Calculated properties

α-cristobalite SiO2(101) with 4.9 single silanols per nm², reaction O-Si(SiCl3)Cl(OH)* + H2O → O-Si(SiCl3)(OH)2* + HCl (co-reactant's ligand exchange; following O-H* + Si2Cl6 → O-Si(SiCl3)Cl2* + HCl and then O-Si(SiCl3)Cl2* + H2O → O-Si(SiCl3)Cl(OH)* + HCl; the grafted Si is bonded to one O of the surface; SiCl3 = trichlorosilyl), 1.63 nm² cell | transition-state theory on HSE06-D3(BJ)//r²SCAN+rVV10 with a CCSD(T) cluster correction (remark: r2SCAN+rVV10 missed its lab check on barriers; a higher saddle may lie on the way; a lower path may exist) | log10 of the gas-surface reaction rate per available site (s⁻¹) at a reactant partial pressure of 1 Torr and 100 °C -8.0 | log10 of the gas-surface reaction rate per available site (s⁻¹) at a reactant partial pressure of 1 Torr and 200 °C -6.1 | log10 of the gas-surface reaction rate per available site (s⁻¹) at a reactant partial pressure of 1 Torr and 300 °C -4.9 | log10 of the gas-surface reaction rate per available site (s⁻¹) at a reactant partial pressure of 1 Torr and 400 °C -4.1 | log10 of the rate constant (s⁻¹) for reaction from the adsorbed state at 100 °C -6.4 | log10 of the rate constant (s⁻¹) for reaction from the adsorbed state at 200 °C -2.6
amorphous Si3N4 with NH2 and NH surface densities of 4.3 and 4.3 nm⁻², etch step (*N)2(*NH)Si(NH2) + HF(g) → (*N)2SiF(NH2)···*NH2 (HF adding across the Si-N back bond (to *NH), with a neighbouring group of the surface as the proton's relay), at the Si initially bonded to N at 1.71, 1.71, 1.81 and 1.85 Å, 1.16 nm² cell | transition-state theory on RPBE//r²SCAN+rVV10 (remark: r2SCAN+rVV10 missed its lab check on barriers; a higher saddle may lie on the way; its edge-sharing tetrahedra may be unusually reactive; one patch of a glass that a learned potential made; one site of one small amorphous model; the saddle covers only a later part of the step; the surface is metastable, as it has a lower form) | log10 of the forward rate per vacant site (s⁻¹) from the gas at a reactant partial pressure of 1 Torr and 250 °C -8.7 | log10 of the forward rate per vacant site (s⁻¹) from the gas at a reactant partial pressure of 1 Torr and 600 °C -4.3 | log10 of the rate constant in s⁻¹ for reaction from the adsorbed state at 25 °C -14.1 | log10 of the rate constant in s⁻¹ for reaction from the adsorbed state at 250 °C -2.3 | log10 of the rate constant in s⁻¹ for reaction from the adsorbed state at 600 °C 4.1
Ge(111) with one F on each top Ge atom, etch step (*Ge)3GeF + HCl(g) → (*Ge)2GeClF + *GeH (HCl breaking the Ge-Ge back bond), simulation cell with a 1.25 nm² cross-section parallel to the surface | transition-state theory on ωB97M-V//r²SCAN+rVV10 (remark: r2SCAN+rVV10 missed its lab check on barriers) | base-10 logarithm of the forward rate per unoccupied site in s⁻¹, from the gas at 1 Torr, 25 °C -24.9 | base-10 logarithm of the forward rate per unoccupied site in s⁻¹, from the gas at 1 Torr, 250 °C -13.1 | base-10 logarithm of the forward rate per unoccupied site in s⁻¹, from the gas at 1 Torr, 600 °C -6.6 | log10 of the rate constant (s⁻¹) from the adsorbed state at 25 °C -17.7
4H-SiC(0001), with one H on each top Si atom, etch step (*C)3Si• + C2F6(g) → (*C)3SiF + CF3(CF2)(g) (the dangling bond taking F from C2F6), 0.98 nm² cell | transition-state theory on HSE06-D3(BJ)//r²SCAN+rVV10 (remark: this method missed its lab check on barriers; on the hexagonally stacked one of this polytype's two terraces; semilocal DFT tends to lower or remove radicals' barriers) | log10 of the forward rate per vacant site (s⁻¹) from the gas at a reactant partial pressure of 1 Torr and 25 °C -14.3 | log10 of the forward rate per vacant site (s⁻¹) from the gas at a reactant partial pressure of 1 Torr and 250 °C -7.3 | log10 of the forward rate per vacant site (s⁻¹) from the gas at a reactant partial pressure of 1 Torr and 600 °C -3.3 | log10 of the rate constant in s⁻¹ for reaction from the adsorbed state at 25 °C -5.9 | log10 of the rate constant in s⁻¹ for reaction from the adsorbed state at 250 °C 2.1
bare Si0.5Ge0.5(100), with buckled dimers (p(2×2)), etch step PF3(g) → F (on 1 Si) + PF2 (on 1 Ge) (PF3 breaking its P-F bond), 1.22 nm² cell | transition-state theory on HSE06-D3(BJ)//r²SCAN+rVV10 (remark: not checked against measurements; a higher saddle may lie on the way; one random arrangement of the alloy) | log10 of the forward rate per vacant site (s⁻¹) from the gas at a reactant partial pressure of 1 Torr and 250 °C 3.3 | log10 of the forward rate per vacant site (s⁻¹) from the gas at a reactant partial pressure of 1 Torr and 600 °C 2.7 | log10 of the rate constant in s⁻¹ for reaction from the adsorbed state at 25 °C 1.1 | log10 of the rate constant in s⁻¹ for reaction from the adsorbed state at 250 °C 6.2 | log10 of the rate constant in s⁻¹ for reaction from the adsorbed state at 600 °C 8.9
otherwise adsorbate-free GaAs(110) surface, reaction PH3(g) + Cl* → PH2* + HCl(g) (exchange with a surface group; the molecule's H atom bonds to the surface group's Cl atom, and the rest of the molecule stays on the surface) at a surface Ga atom, co-adsorbed H on an adjacent As, slab supercell with 1.35 nm² surface area per side | transition-state theory on RPBE//r²SCAN+rVV10 (remark: not checked against measurements; a lower path may exist; the barrier may be largely the molecule's release from another site) | log10 of the rate in s⁻¹ per unoccupied site for gas-phase reactant at 1 Torr crossing the barrier at 400 °C -5.7 | log10 of the rate in s⁻¹ per unoccupied site for gas-phase reactant at 1 Torr crossing the barrier at 550 °C -4.2 | log10 of the rate in s⁻¹ per unoccupied site for gas-phase reactant at 1 Torr crossing the barrier at 700 °C -3.1 | log10 of the rate constant in s⁻¹ from the adsorbed state at 400 °C 2.9 | log10 of the rate constant in s⁻¹ from the adsorbed state at 550 °C 4.7 | log10 of the rate constant in s⁻¹ from the adsorbed state at 700 °C 5.9
Si(100)-(2×1):F with one F per dimer atom, etch step (*Si)2(*SiF)SiF + CF2(g) → (*Si)(*SiF)SiF-CF2-*Si (CF2 inserting into the Si-Si back bond), computational cell spanning 1.18 nm² in the surface plane | transition-state theory on rev-vdW-DF2//r²SCAN+rVV10 (remark: r2SCAN+rVV10 missed its lab check on barriers; a barrierless path may exist; a lower path may exist) | log10 of the forward rate per vacant site (s⁻¹) from the gas at a reactant partial pressure of 1 Torr and 25 °C 0.7 | log10 of the forward rate per vacant site (s⁻¹) from the gas at a reactant partial pressure of 1 Torr and 250 °C 0.7 | log10 of the forward rate per vacant site (s⁻¹) from the gas at a reactant partial pressure of 1 Torr and 600 °C 0.9 | log10 of the rate constant in s⁻¹ for reaction from the adsorbed state at 25 °C 8.0 | log10 of the rate constant in s⁻¹ for reaction from the adsorbed state at 250 °C 9.3
HfO2(-111) (monoclinic, fluorinated surface, 18.3 F/nm²), ligand transfer F* + Htfac → tfac* + HF (tfac = trifluoroacetylacetonate), which hands tfac to a top Hf atom (originally bonded to 5 F and 3 O), simulation cell with a 1.31 nm² cross-section parallel to the surface | transition-state theory on rev-vdW-DF2//r²SCAN+rVV10 (remark: r2SCAN+rVV10 missed its lab check on barriers; the barrier may be largely the molecule's release from another site; the starting site has a lower form; the surface is metastable, as it has a lower form) | base-10 logarithm of the forward rate per unoccupied site in s⁻¹, from the gas at 1 Torr, 150 °C -11.0 | base-10 logarithm of the forward rate per unoccupied site in s⁻¹, from the gas at 1 Torr, 250 °C -8.9 | base-10 logarithm of the forward rate per unoccupied site in s⁻¹, from the gas at 1 Torr, 350 °C -7.5 | log10 of the rate constant (s⁻¹) from the adsorbed state at 150 °C -5.8 | log10 of the rate constant (s⁻¹) from the adsorbed state at 250 °C -2.3 | log10 of the rate constant (s⁻¹) from the adsorbed state at 350 °C 0.2
bare TiN(100), reaction B2H6 → H* + B2H5* (dissociative adsorption), 1.16 nm² cell | transition-state theory on r²SCAN+rVV10 (remark: this method missed its lab check on barriers; a lower path may exist) | log10 of the rate in s⁻¹ per unoccupied site for gas-phase reactant at 1 Torr crossing the barrier at 100 °C -10.6 | log10 of the rate in s⁻¹ per unoccupied site for gas-phase reactant at 1 Torr crossing the barrier at 200 °C -8.0 | log10 of the rate in s⁻¹ per unoccupied site for gas-phase reactant at 1 Torr crossing the barrier at 300 °C -6.2 | log10 of the rate in s⁻¹ per unoccupied site for gas-phase reactant at 1 Torr crossing the barrier at 400 °C -4.9 | log10 of the rate constant in s⁻¹ from the adsorbed state at 100 °C -6.3 | log10 of the rate constant in s⁻¹ from the adsorbed state at 200 °C -2.2
fluorinated α-Al2O3(0001) with 15.3 F/nm², ligand transfer F* + GaCl3 → Cl* + GaFCl2, which hands Cl to a top Al atom (originally bonded to 3 O and 3 F), simulation cell with a 1.37 nm² cross-section parallel to the surface | transition-state theory on r²SCAN+rVV10 (remark: this method missed its lab check on barriers; a surface atom is also pulled from its site; the products lie above the transition state) | base-10 logarithm of the forward rate per unoccupied site in s⁻¹, from the gas at 1 Torr, 150 °C -19.7 | base-10 logarithm of the forward rate per unoccupied site in s⁻¹, from the gas at 1 Torr, 250 °C -15.6 | base-10 logarithm of the forward rate per unoccupied site in s⁻¹, from the gas at 1 Torr, 350 °C -12.8 | log10 of the rate constant (s⁻¹) from the adsorbed state at 150 °C -12.5 | log10 of the rate constant (s⁻¹) from the adsorbed state at 250 °C -7.7 | log10 of the rate constant (s⁻¹) from the adsorbed state at 350 °C -4.5